DFT results

Formula  Space group  Case  Method  Result
monoclinic Bi2(SeO3)2(SeO4)  C2/c, #15  point defect Ti_Bi  the study of a defect (r2SCAN, against HSE06's band edges)  ΔHf of the defect at EF = E_VBM + Eg/2 in its most favorable growth limit 1.20 eV
rhombohedral perovskite BiAlO3  -  point defect Vac_Bi  the study of a defect (r2SCAN, against HSE06's band edges)  ΔHf of the defect at EF = E_VBM + Eg/2 in its most favorable growth limit 1.20 eV
cubic CaY2O4  Fd-3m, #227  point defect Na_Y  the study of a defect (r2SCAN, against HSE06's band edges, with one trapped carrier's self-interaction removed)  ΔHf of the defect at EF = E_VBM + Eg/2 in its most favorable growth limit 0.23 eV
cubic ordered Ba0.25Sr0.75O  Pm-3m, #221  point defect K_Sr  the study of a defect (r2SCAN, against HSE06's band edges, with one trapped carrier's self-interaction removed)  ΔHf of the defect at EF = E_VBM + Eg/2 in its most favorable growth limit -1.16 eV; mid-gap defect formation energy minimised over sites and allowed chemical potentials -1.16 eV
wurtzite GaN  P63mc  interstitial H  the study of a defect (r2SCAN, against HSE06's band edges)  ΔHf of the defect at EF = E_VBM + Eg/2 in its most favorable growth limit 1.91 eV
monoclinic Cu2CdGeSeS3  Cm, #8  point defect Al_i  the study of a defect (r2SCAN, against HSE06's band edges)  ΔHf of the defect at EF = E_VBM + Eg/2 in its most favorable growth limit 3.78 eV; energy to form the interstitial from its elemental reservoir at a mid-gap Fermi level 1.46 eV
triclinic Bi14MoO24  P1, #1  point defect C_i  the study of a defect (r2SCAN, against HSE06's band edges)  ΔHf of the defect at EF = E_VBM + Eg/2 in its most favorable growth limit 1.17 eV; energy to form the interstitial from its elemental reservoir at a mid-gap Fermi level 0.37 eV
orthorhombic AlOF  Pnma, #62  point defect H_i  the study of a defect (r2SCAN, against HSE06's band edges)  ΔHf of the defect at EF = E_VBM + Eg/2 in its most favorable growth limit 1.36 eV
arsenopyrite-type IrN2  -  point defect Be_i  the study of a defect (r2SCAN, against HSE06's band edges)  ΔHf of the defect at EF = E_VBM + Eg/2 in its most favorable growth limit 3.80 eV; energy to form the interstitial from its elemental reservoir at a mid-gap Fermi level 1.77 eV
orthorhombic ZnSnN2  Pna21, orthorhombic  K substituting for Zn  the study of a defect (r2SCAN, against HSE06's band edges, with one trapped carrier's self-interaction removed)  ΔHf of the defect at EF = E_VBM + Eg/2 in its most favorable growth limit 5.38 eV; mid-gap defect formation energy minimised over sites and allowed chemical potentials 5.38 eV
tetragonal DyNbO4  -  point defect C_i  the study of a defect (r2SCAN, against HSE06's band edges)  ΔHf of the defect at EF = E_VBM + Eg/2 in its most favorable growth limit 4.05 eV; energy to form the interstitial from its elemental reservoir at a mid-gap Fermi level 4.05 eV
SnWO4  Pnna  interstitial Sb  the study of a defect (r2SCAN, against HSE06's band edges)  ΔHf of the defect at EF = E_VBM + Eg/2 in its most favorable growth limit 1.18 eV; energy to form the interstitial from its elemental reservoir at a mid-gap Fermi level 1.14 eV
monoclinic AgZnInSe3  Cm, #8  point defect Ag_i  the study of a defect (r2SCAN+rVV10, against HSE06's band edges)  ΔHf of the defect at EF = E_VBM + Eg/2 in its most favorable growth limit 0.93 eV; energy to form the interstitial from its elemental reservoir at a mid-gap Fermi level 0.93 eV
monoclinic SiSe2  P21/c, #14  point defect Bi_Se  the study of a defect (r2SCAN+rVV10, against HSE06's band edges)  ΔHf of the defect at EF = E_VBM + Eg/2 in its most favorable growth limit 1.40 eV
Ti3SnO8  Immm  Pb on Ti's site  the study of a defect (r2SCAN, against HSE06's band edges)  ΔHf of the defect at EF = E_VBM + Eg/2 in its most favorable growth limit 1.32 eV; mid-gap defect formation energy minimised over sites and allowed chemical potentials 1.32 eV
rhombohedral Y3BiO6  R-3, #148  point defect Ta_Y  the study of a defect (r2SCAN, against HSE06's band edges)  ΔHf of the defect at EF = E_VBM + Eg/2 in its most favorable growth limit 2.74 eV